With r²SCAN, we obtain for Rh<sub>3</sub>Mg<sub>2</sub>Te (space group P-3m1) a magnetic moment on the tellurium atom of 0.05 μB.
With r2SCAN+rVV10, we obtain for Pu<sub>2</sub>MnTl<sub>3</sub>Se<sub>6</sub> (space group C2/m) a magnetic moment on the manganese atom of 4.39 μB and a magnetic moment on the plutonium atom of 4.58 μB.
With r2SCAN+U, we obtain for Co<sub>3</sub>Cu<sub>3</sub>Te<sub>2</sub>O<sub>12</sub> (space group I2<sub>1</sub>3) a magnetic moment on the copper atom of -0.68 μB and a magnetic moment on the cobalt atom of 2.59 μB.
Calculations on Na3Cr2NpSe6 (space group C2/m) with r²SCAN yield a magnetic moment on the chromium atom of 3.10 μB and a magnetic moment on the neptunium atom of 3.59 μB.
Calculations on NpRbN<sub>2</sub> (space group C2/m) with r²SCAN yield a magnetic moment on the neptunium atom of 1.70 μB and a magnetic moment on the nitrogen atom of -0.11 μB.
With r²SCAN, we obtain for CrMo<sub>2</sub>W (space group P4mm) a magnetic moment on the tungsten atom of -0.13 μB and a magnetic moment on the chromium atom of 0.42 μB.
Calculations on NpUK<sub>2</sub>S<sub>6</sub> (space group P2<sub>1</sub>/c) with r2SCAN+rVV10 yield a magnetic moment on the uranium atom of 0.16 μB and a magnetic moment on the neptunium atom of 2.86 μB.
Calculations on In<sub>2</sub>ZnY<sub>6</sub> (space group P-62m) with r²SCAN yield a magnetic moment on the zinc atom of -0.06 μB and a magnetic moment on the indium atom of -0.08 μB.